Computed values

compound & symmetry & system & theory & isomer shift against a source of ¹⁸⁹Ir (Os) [mm/s] \\
\hline
OsAgTlCl6 & C2 & Mössbauer hyperfine parameters of 189Os & r²SCAN+rVV10 & 1.01 \\
double perovskite OsCuSr2O6 & - & Mössbauer hyperfine parameters of 189Os & DFT (r2SCAN) & -0.97 \\